DFT results

cubic Rb2LiScCl6 (rubidium lithium scandium chloride) (Fm-3m); diffusion Monte Carlo on cohesion (with LDA's fixed nodes); cohesive energy by diffusion Monte Carlo 3.84 eV per atom
Be28Al3C14N3 (Imm2); diffusion Monte Carlo on cohesion (with LDA's fixed nodes); cohesive energy by diffusion Monte Carlo 5.10 eV per atom
monoclinic KClO3; diffusion Monte Carlo on cohesion (with LDA's fixed nodes); cohesive energy by diffusion Monte Carlo 2.76 eV per atom
rhombohedral NaScSe2 (sodium scandium selenide) (R-3m); diffusion Monte Carlo on cohesion (with LDA's fixed nodes); cohesive energy by diffusion Monte Carlo 4.31 eV per atom
La2Al3Br15 (R32); diffusion Monte Carlo on cohesion (with LDA's fixed nodes); cohesive energy by diffusion Monte Carlo 3.68 eV per atom
cubic MgO2; diffusion Monte Carlo on cohesion (with LDA's fixed nodes); cohesive energy by diffusion Monte Carlo 4.20 eV per atom; vs measured: cohesive energy 303.6 kcal/mol (single crystal, atomization enthalpy at 298.15 K)
tetragonal Na2GaAlC2 (sodium gallium aluminum carbide) (P-4m2); diffusion Monte Carlo on cohesion (with LDA's fixed nodes); cohesive energy by diffusion Monte Carlo 3.69 eV per atom
cubic perovskite CaCsF3; diffusion Monte Carlo on cohesion (with LDA's fixed nodes); cohesive energy by diffusion Monte Carlo 4.81 eV per atom
hexagonal BaAl2O4 (barium aluminum oxide) (P6322); diffusion Monte Carlo on cohesion (with LDA's fixed nodes); cohesive energy by diffusion Monte Carlo 6.21 eV per atom
hexagonal Al4SiC4 (P63mc); diffusion Monte Carlo on cohesion (with LDA's fixed nodes); cohesive energy by diffusion Monte Carlo 5.70 eV per atom
calcite CaCO3 (R-3c); diffusion Monte Carlo on cohesion (with LDA's fixed nodes); cohesive energy by diffusion Monte Carlo 6.00 eV per atom; vs measured: cohesive energy 2849.3 kJ/mol, or 5.9062 eV per atom (298.15 K, enthalpy of atomisation at 298 K)
LaHCl2 (P63/mmc); diffusion Monte Carlo on cohesion (with LDA's fixed nodes); cohesive energy by diffusion Monte Carlo 4.53 eV per atom
orthorhombic K3YB2O6 (Pnnm); diffusion Monte Carlo on cohesion (with LDA's fixed nodes); cohesive energy by diffusion Monte Carlo 5.76 eV per atom
NaScS2 (R-3m); diffusion Monte Carlo on cohesion (with LDA's fixed nodes); cohesive energy by diffusion Monte Carlo 4.76 eV per atom
SrZrO3 (Pnma); diffusion Monte Carlo on cohesion (with LDA's fixed nodes); cohesive energy by diffusion Monte Carlo 6.86 eV per atom
monoclinic Cs3InH6 (cesium indium hydride) (C2/m); diffusion Monte Carlo on cohesion (with LDA's fixed nodes); cohesive energy by diffusion Monte Carlo 2.08 eV per atom